Computed values

Sc2GeSiO7 [C2/m], C2/m order with 100% unlike pairs by DFT-LDA → mean electron effective mass 1.98 m_e
YGaP2 [P3m1, No. 156] by r²SCAN+rVV10 → mean electron effective mass 0.12 m_e
Y2GeSiO7 [Cm, No. 8], (010) in-plane biaxial strain of +1.5%, no out-of-plane cell relaxation by DFT (PBE) → mean electron effective mass 0.48 m_e
La2GeBr2 [R-3m, No. 166] by rev-vdW-DF2 → mean electron effective mass 0.36 m_e
HfSn2GeO8 [Cmm2, No. 35] by DFT (r2SCAN) → mean electron effective mass 0.31 m_e
ordered AsTa0.5Nb0.5O4 [Pm, No. 6] by DFT (PBEsol) → mean electron effective mass 1.48 m_e
cubic rubidium triiodoplumbate by AM05 → mean electron effective mass 0.16 m_e
AlB5P6 [P-62m, No. 189] by PBE+D3 (remark: doubtful) → mean electron effective mass 0.32 m_e
Sc2GaAlO6 [R3] by DFT (PBE) → mean electron effective mass 2.76 m_e
ordered MoS0.25Se1.25Te0.5 [Pm, No. 6] by revTPSS (remark: doubtful) → mean electron effective mass 0.53 m_e
SnGe3SeTe3 [Cm], +1% biaxial strain in the (001) plane by DFT-LDA (remark: doubtful) → mean electron effective mass 0.23 m_e
Cd3S2Se [Cm], -0.75% biaxial strain in the (100) plane by DFT (PBEsol) → mean electron effective mass 0.09 m_e